Formula & System & Theory & Remark & Reaction barrier referenced to the separately adsorbed reactants [eV] \\
\hline
the reaction Ru(chd)(CO)3* + O* → Ru(chd)(CO)2* + CO2* on Ru(10-11) & chd: 1,3-cyclohexadiene & r2SCAN+rVV10//rev-vdW-DF2 & the same calculation in rev-vdW-DF2 missed its lab check; only an estimate, as no saddle converged & 1.73 \\
reaction of adsorbed cyclo[C(CH$_2$)CHCHCHCHCH] with adsorbed O to adsorbed cyclo[C(CH)CHCHCHCHCH] and OH on Mo(110) & - & rev-vdW-DF2 & this method missed its lab check & 1.49 \\
reaction CH2CHC(O)CHCHC* + O* → CH2CHC(O)CHCC* + OH* on the Rh(211) surface & - & r2SCAN+rVV10//rev-vdW-DF2 & the same calculation in rev-vdW-DF2 missed its lab check; the slab's lower magnetic state isn't used & 1.27 \\
the reaction CH2CHCH2* + O* → CH2CHCH* + OH* on Ir(211) & - & optB88-vdW//rev-vdW-DF2 & the same calculation in rev-vdW-DF2 missed its lab check & 1.79 \\